Calculated properties

AgCdCl4 (P21/c) by r2SCAN+rVV10 => electron mass (at 21° from the normal to the bc plane) 7.0 m_e, electron mass (along b) 14 m_e, electron mass (at 2° from [10−1]) 19 m_e
CdAsCl (P2_1/m, #11) by r2SCAN+rVV10 => electron mass (along b) 0.14 m_e, electron mass (at 2° from the normal to the ab plane) 0.28 m_e, electron mass (at 2° from a) 0.78 m_e